DFT results

Formula & Functional & Remark & Em of the W–vacancy complex on Ru sites, ∥ [11̄00] [eV] & Em of the W–vacancy complex on Ru sites, ∥ [112̄2̄] [eV] & Tungsten interstitial or interstitialcy migration barrier in the [11̄00] direction [eV] \\
\hline
tungsten diffusion along the (112̄3)[11̄00] symmetric tilt grain boundary in hexagonal close-packed ruthenium & PBEsol & the same calculation in r2SCAN missed its lab check & 1.36 & 1.36 & 1.05 \\